We ran GAM on the (110) surface of MoVNb2 (No. 225) (6.7-Å-thick slab) (remark: doubtful: it includes the strain energy of another functional's geometry) and found that its E_surf is 2.89 J m⁻².
We ran SOGGA11 on a neutral Au vacancy (site 4 of 4) in Sn4CuAu3 (No. 164) (pure-element reservoirs, 48-atom supercell) (remark: doubtful: it includes the strain energy of another functional's geometry) and found that its formation energy E_f is 0.43 eV.